Ti-doped polar orthorhombic HfO2 (Pca2₁) with Ti on 12.5% of cation sites, biaxially strained (-2%) (111) film, single Hf28Ti4O64 SQS, coherent polarization reversal, O-crossing path through Pbcm (cation planes traversed) | r2SCAN+rVV10 (remark: this method missed its lab check; real films switch at far lower fields) | intrinsic coercive field for forward switching, from the steepest slope of the energy path: 14.4 MV/cm | backward-switching intrinsic E_c, from the steepest gradient of the energy–polarization path: 14.0 MV/cm
bare Al(111), N atom (in H3N2; bonded to 2 H and N, and to Al of the surface) of the adsorbed product of the step N2H4 → NHNH2* + H* (N2H4 dissociates at a bond to H), coverage 0.91 per nm² | PBEsol ΔSCF on r2SCAN+rVV10 geometries (remark: its lab check passed, but had no case like this; the product may have lower forms) | N 1s BE (vs. E_F, one-point calibration to experiment): 401.03 eV
bilayer of BiTeBr (Br-Bi-Te from the bottom) on BiTeBr (Te-Bi-Br from the bottom) in AbC AcB stacking, anion positions in capital letters, lowest atomic plane first | rev-vdW-DF2 (remark: not checked against measurements) | E_VBM − E_vac (top side): -5.847 eV | conduction-band minimum (CBM) measured from the upper-surface vacuum level: -4.327 eV
reaction SiH2I* → SiH2* + I* on Si-terminated ZrSi2(021) (axes c < a < b) | r2SCAN+rVV10//rev-vdW-DF2 (remark: not checked against measurements; a pose with a barely broken bond is lower) | reaction energy relative to isolated adsorbed species, without coadsorbate interactions: -0.91 eV
RuTi (Pm-3m), Mg on Ru's site | RPBE on r2SCAN geometries (remark: not checked against measurements) | Mg impurity formation energy, referenced to bulk Mg and bulk Ru: 2.12 eV
C replacing O near the interface of an amorphous HfO2 layer on amorphous InGaZn4O7, depth in a-HfO2 = 0.2 Å, relative to interface 1 | hybrid DFT (HSE06) (remark: one site in one model; includes a wider rearrangement of the stack; an unsure charge correction; its depth differs with its charge; this method missed its lab check) | (+6/+4) charge transition level above the a-InGaZn4O7 VBM: 2.26 eV
cobalt at the Σ5 [001](310) symmetrical tilt grain boundary in fcc iridium, substitutional (Ir replaced), solute loading 1.07 atoms per nm² | r2SCAN + Landauer transport (remark: this method missed its lab check on pure metals' clean boundaries; the solute hardly binds there; the solute's site lies off the boundary plane; what a magnetic solute adds depends strongly on the functional; the functionals differ on the solute's moment; may not be converged) | spin-resolved specific resistance (spin up): 1.61 fΩ m² | AR_↓: 1.62 fΩ m²
amorphous indium gallium zinc oxide with an atomic ratio of In:Ga:Zn = 1:2:1, O atom (bonded to 2 Ga and 1 Zn; to 2 Ga and 2 Zn without the defect; 2.85 Å from the defect) at interstitial H (charge -1; as a hydroxyl; nearest metals Zn at 2.3 Å, Zn at 2.4 Å, Ga at 2.6 Å, Zn at 2.8 Å and Ga at 3.1 Å) | DFT (r2SCAN) (remark: not checked against measurements; a learned potential made the glass; metals trap two of the electrons, and in HSE06 such forms are almost never as stable as charge +1; without the cell's charged background, about 0.2 eV higher per unit of positive charge; with the core hole its sign may differ) | ΔE_B(O 1s, initial state) with respect to the pristine-film O average: -0.31 eV | change in the atom's initial-state O 1s binding energy on introducing the defect: -0.56 eV